Relaxed structures from a DFT study of ZrCl4 adsorbed on bare tetragonal SrTiO3(001), SrO-ended

They can include metastable forms and reference structures, such as a clean host or a free molecule. Learned potentials proposed many of the starting structures, and made any amorphous part.

A slab (Cl4O56Sr24Ti16Zr), relaxed in r2SCAN+rVV10 with the first 40 atoms held:
101
Lattice="11.0046 0 0 0 11.0046 0 0 0 29" pbc="T T F"
O 5.495 0.001 5
O 10.998 0.001 5
O 2.754 2.752 5
O 8.257 2.752 5
O 5.495 5.503 5
O 10.998 5.503 5
O 2.754 8.255 5
O 8.257 8.255 5
Sr 2.751 0.003 5.193
Sr 8.253 0.003 5.193
Sr 5.499 2.754 5.193
Sr 11.001 2.754 5.193
Sr 2.751 5.505 5.193
Sr 8.253 5.505 5.193
Sr 5.499 8.256 5.193
Sr 11.001 8.256 5.193
Ti 5.501 0.002 6.918
Ti 11.003 0.002 6.918
Ti 2.749 2.753 6.918
Ti 8.252 2.753 6.918
Ti 5.501 5.505 6.918
Ti 11.003 5.505 6.918
Ti 2.749 8.256 6.918
Ti 8.252 8.256 6.918
O 4.061 1.313 6.957
O 9.564 1.313 6.957
O 1.31 1.441 6.95
O 6.812 1.441 6.95
O 4.188 4.064 6.958
O 9.69 4.064 6.958
O 1.437 4.192 6.951
O 6.939 4.192 6.951
O 4.061 6.816 6.957
O 9.564 6.816 6.957
O 1.31 6.943 6.95
O 6.812 6.943 6.95
O 4.188 9.567 6.958
O 9.69 9.567 6.958
O 1.437 9.694 6.951
O 6.939 9.694 6.951
O 0.049 0.045 8.919
O 5.462 0.049 8.919
Sr 5.575 2.75 8.929
O 8.248 2.751 8.903
Sr 10.928 2.755 8.929
O 0.045 5.457 8.919
O 5.458 5.461 8.918
Sr 8.254 5.511 8.932
Sr 2.752 5.578 8.929
O 2.744 8.254 8.903
Sr 5.508 8.253 8.931
O 8.247 8.254 8.888
Sr 10.997 8.257 8.932
Sr 2.747 10.932 8.929
Sr 8.249 11 8.932
O 2.743 2.751 8.975
Ti 2.748 2.752 10.778
O 6.928 6.828 10.832
O 9.678 6.931 10.828
O 6.825 9.578 10.832
O 9.575 9.681 10.827
O 6.919 1.332 10.874
O 9.676 1.428 10.866
Ti 8.252 2.752 10.922
O 6.827 4.077 10.868
O 9.584 4.173 10.869
Ti 5.506 5.505 10.949
Ti 11.002 5.508 10.95
O 1.425 6.83 10.871
O 4.17 6.922 10.868
Ti 2.749 8.255 10.922
Ti 8.252 8.255 10.892
O 1.329 9.587 10.874
O 4.074 9.679 10.864
Ti 5.503 11.001 10.949
Ti 10.999 0 10.95
O 4.138 1.452 11.048
O 4.05 4.141 11.047
O 1.448 1.363 11.055
O 1.36 4.053 11.054
Sr 10.89 2.749 12.733
Sr 5.613 2.757 12.731
Sr 8.254 5.53 12.679
Sr 2.749 5.616 12.732
Sr 5.527 8.253 12.679
Sr 10.975 8.256 12.679
Sr 2.757 10.893 12.733
Sr 8.25 10.978 12.679
O 8.253 2.754 12.81
O 5.581 5.579 12.813
O 10.923 5.588 12.813
O 2.754 8.255 12.81
O 8.254 8.255 12.797
O 5.572 10.921 12.813
O 10.914 10.929 12.813
O 2.755 2.753 13.415
Zr 2.754 2.753 15.263
Cl 2.762 0.306 15.682
Cl 0.306 2.743 15.681
Cl 5.2 2.763 15.682
Cl 2.743 5.2 15.682
